* BaSrGa3 (Cmcm): r²SCAN formation energy -0.5 eV per atom
* ZrNb2WO4(AsO4)4 (P4): r2SCAN+rVV10, without spin-orbit coupling, averaged at 300 K, over all directions mean hole mass 0.62 mₑ
* LiNi3O4 (Pm-3m): r2SCAN+U shear modulus 105 GPa, Young's modulus 268 GPa
* Sn3N4 (Fd-3m): a learned potential, Reuss's bound at 300 K, on a structure that the potential relaxed and DFT didn't Reuss bulk modulus at 300 K by a learned potential 188.1 GPa; vs observed: bulk modulus 149 GPa (γ, spinel, equation of state)
* (11-20) HgGa2 surface (P-3m1): r2SCAN+rVV10 surface energy 0.7 J/m²
* (010) Y3SiSe2 surface (Immm): r²SCAN surface energy 0.8 J/m²
* SrTeO3 (Pbcn), temperature: 300: Boltzmann equation in r2SCAN mean width of the phonons, as a share of their frequency, in r2SCAN at 300 K 6.5 %, share of the lattice thermal conductivity that is tunnelling between modes in r2SCAN at 300 K 71 %
* Li3Ti5N8 (R-3m): r²SCAN volume 9 Å³ per atom